Simulation summary

Task: estimate the HSE12s+SOC result for tetragonal Hf2Zr3Ga (No. 123).
Answer: electronic density of states near the Fermi level (within about 0.2 eV) 0.946 states/eV per atom

Q: What does MS-PBEl give for cubic Mn3Pb (No. 221) (remark: not the ground state)?
A: The computed band gap is 0.00 eV.